Computed values

Crystal, Case, Method, Remark, ETS − E(gas-phase reactant) [eV]
reaction Ir(EtCp)(cod)* → Ir(cyclo[C(CHCH3)CHCHCHCH])(cod)* + H* on Ir(211) precovered with 7.7 CO per nm², "1.82 nm² cell, cod: 1,5-cyclooctadiene", rev-vdW-DF2, this method missed its lab check on clean surfaces' barriers; any barrier to entering the layer is left out, -1.27
"*CH3CH2OH → *CH3CHOH + *H on CH2CHCH2*-precovered Rh(111), 3.0 CH2CHCH2* nm⁻²", 1.01 nm² surface supercell, rev-vdW-DF2, this method missed its lab check on clean surfaces' barriers; any barrier to entering the layer is left out, 0.11
the reaction Mo(PhEt)2* → Mo(PhEt)* + PhEt* on Mo(110) precovered with 9.1 NH per nm², "1.75 nm² cell, PhEt: ethylbenzene", r2SCAN+rVV10//rev-vdW-DF2, "the same calculation in rev-vdW-DF2 missed its lab check on clean surfaces' barriers; the layer has a lower arrangement that the search missed; the path may rise further; only an estimate, as no saddle converged", 0.50
HCOOH* → CHOH* + O* on EtCp-precovered Ru(10-15) (1.8 EtCp/nm²), 1.69 nm² surface supercell, RPBE//rev-vdW-DF2, any barrier to entering the layer is left out, 0.64
the reaction Sc(Me-amd)Cp2* → Sc(cyclo[CCHCHCHCH])(Me-amd)(Cp)* + H* on Al/Sc-terminated Al3Sc(111) precovered with 2.5 CH3CH(CH2)CH3 per nm², "2.03 nm² cell, Me-amd: N,N'-dimethylacetamidinate", optB88-vdW//rev-vdW-DF2, the same calculation in rev-vdW-DF2 missed its lab check on clean surfaces' barriers; any barrier to entering the layer is left out, -0.27
surface reaction AlI3(ads) → AlI2(ads) + I(ads) on Al/Ir-terminated IrAl(110) initially covered with 9.8 F adatoms per nm², 1.02 nm² surface supercell, rev-vdW-DF2, "this method missed its lab check on clean surfaces' barriers; the layer has a lower arrangement that the search missed; the barrier may be too high, as the path starts above the reactants' lowest state; the saddle has no imaginary mode on a rigid slab; the surface itself rearranges; the layer rearranges into a higher form than its reference, and a lower one may exist; the search may have missed a lower arrangement of the layer; may include a further rebuilding of the surface", -3.02
SiH3Cl* → SiH3* + Cl* on Si-terminated C54-TiSi2(111) with 15.4 F/nm² preadsorbed, 1.36 nm² surface supercell, r2SCAN+rVV10//rev-vdW-DF2, "the same calculation in rev-vdW-DF2 missed its lab check on clean surfaces' barriers; the layer has a lower arrangement that the search missed; the barrier may be too high, as the path starts above the reactants' lowest state; the surface itself rearranges; counts from the reactant's rearranged layer; the top may be too high, as its layer is in a higher form than the reactant's; may include a further rebuilding of the surface", 1.80
SiF3CH3* → CH3* + SiF3* on the Si-terminated ZrSi2(021) surface (c < a < b), -, RPBE//rev-vdW-DF2, -, 1.93
reaction Co(CO)3(NO)* → Co(CO)3* + NO* on Co/Si-terminated CoSi(100) precovered with 4.3 I per nm², 1.17 nm² surface supercell, rev-vdW-DF2, this method missed its lab check on clean surfaces' barriers; any barrier to entering the layer is left out, -1.19
reaction SiH3N(CH3)2* → N(CH3)2* + SiH3* on Ru/Si-terminated CsCl-type RuSi(110) precovered with 16.5 Ru per nm², 0.97 nm² surface supercell, optB88-vdW//rev-vdW-DF2, "the same calculation in rev-vdW-DF2 missed its lab check on clean surfaces' barriers; the program warned about an electronic state; the path may rise further; only an estimate, as no saddle converged; a reactant or product has no intact minimum; further bonds break past the saddle", -0.72
SiCl4(a) → SiCl3(a) + Cl(a) on Si-terminated t-WSi2(112) predosed to a coverage of 12.1 O atoms/nm², 1.24 nm² surface supercell, optB88-vdW//rev-vdW-DF2, "the same calculation in rev-vdW-DF2 missed its lab check on clean surfaces' barriers; the barrier may be too high, as the path starts above the reactants' lowest state; the surface itself rearranges; the layer rearranges into a higher form than its reference, and a lower one may exist; may include a further rebuilding of the surface; the barrier may be too low, as DFT didn't follow the whole path", 1.33
Si2H6* → 2 SiH3* step on the Si-terminated NbSi2(10-12) surface at a precoverage of 7.8 CH3O per nm², 1.53 nm² surface supercell, optB88-vdW//rev-vdW-DF2, "the same calculation in rev-vdW-DF2 missed its lab check on clean surfaces' barriers; the surface itself rearranges; the barrier may be too low, as DFT didn't follow the whole path", 2.48
SiH3Cl* → SiH2Cl* + H* on the Si-terminated CoSi2(111) surface with 6.3 CH2CHCH2/nm² preadsorbed, 1.12 nm² surface supercell, r2SCAN+rVV10//rev-vdW-DF2, "the same calculation in rev-vdW-DF2 missed its lab check on clean surfaces' barriers; the barrier may be too high, as the path starts above the reactants' lowest state; the surface itself rearranges; the layer rearranges into a higher form than its reference, and a lower one may exist; the search may have missed a lower arrangement of the layer; a lower path may have been missed; DFT didn't follow the whole path", 1.72
reaction Ru(C6H6)(chd)* → Ru(chd)* + C6H6* on Al-terminated RuAl(100) precovered with 22.3 Ru per nm², "1.61 nm² cell, chd: 1,3-cyclohexadiene", RPBE//rev-vdW-DF2, the saddle has no imaginary mode on a rigid slab; the program warned about an electronic state; the search may have missed a lower arrangement of the layer; an earlier saddle may be higher, -3.80
"surface reaction Pt(CH3)2(CO)2* → Pt(CH2)(CH3)(CO)2* + H* over PtSi(011), Si-terminated, axes b < a < c, with a preadsorbed Pt density of 17.7 per nm²", 1.58 nm² surface supercell, r2SCAN+rVV10//rev-vdW-DF2, "the same calculation in rev-vdW-DF2 missed its lab check on clean surfaces' barriers; the surface itself rearranges; only an estimate, as no saddle converged", -2.28
"reaction H2* → 2 H* on N(CH3)2-precovered (4.3 nm⁻²), Al/Ni-terminated NiAl(110)", 0.94 nm² surface supercell, rev-vdW-DF2, "this method missed its lab check on clean surfaces' barriers; the barrier may be far too high, as the path may not begin at the reactant's lowest pose; any barrier to entering the layer is left out", 0.23
reaction SiH2I2* → SiHI2* + H* on Si-terminated IrSi(011) (axes b < a < c) precovered with 4.4 PF3 per nm², 1.57 nm² surface supercell, RPBE//rev-vdW-DF2, "the barrier may be too low, as DFT didn't follow the whole path", 2.66
reaction AlCpI2* → AlI2* + (Cp)* on Al-terminated Ni2Al3(10-11), -, rev-vdW-DF2, this method missed its lab check, -2.27
the reaction Cu(P(CH3)3)(Cp)* → Cu(P(CH3)3)* + (Cp)* on Al-terminated θ-CuAl2(001) precovered with 16.4 H per nm², 1.83 nm² cell, optB88-vdW//rev-vdW-DF2, the same calculation in rev-vdW-DF2 missed its lab check on clean surfaces' barriers; the saddle has no imaginary mode on a rigid slab; the surface itself rearranges; may include a further rebuilding of the surface; any barrier to entering the layer is left out, -0.78
TaBr5(a) → TaBr4(a) + Br(a) on Si-terminated TaSi2(10-12) predosed to a coverage of 7.9 Cl atoms/nm², 1.53 nm² surface supercell, optB88-vdW//rev-vdW-DF2, "the same calculation in rev-vdW-DF2 missed its lab check on clean surfaces' barriers; the surface itself rearranges; counts from the reactant's rearranged layer; the top may be too high, as its layer is in a higher form than the reactant's; may include a further rebuilding of the surface", 0.45
reaction Ni(iPr-dad)2* → Ni(iPr-dad)* + iPr-dad* on Ni/Si-terminated NiSi(111) precovered with 1.3 N(CH3)2 per nm², "1.54 nm² cell, iPr-dad: 1,4-diisopropyl-1,4-diazabutadiene", rev-vdW-DF2, "this method missed its lab check on clean surfaces' barriers; the barrier may be too high, as the path starts above the reactants' lowest state; any barrier to entering the layer is left out; DFT didn't follow the whole path", -0.81